* In-Ga-Zn oxide (amorphous, 1:1:2 metal atomic ratio), Zn atom (bonded to 4 O; 2.26 Å from the defect) at interstitial H (charge -1; as a hydroxyl; nearest metals Zn at 2.3 Å, Zn at 2.4 Å, In at 2.5 Å, Ga at 2.6 Å and Ga at 2.8 Å): HSE06 on r2SCAN geometries (remark: such values missed their lab check; a learned potential made the glass; it may ionize in a larger cell; metals trap two of the electrons, and in HSE06 such forms are almost never as stable as charge +1) quadrupole coupling C_Q of ⁶⁷Zn -14.3 MHz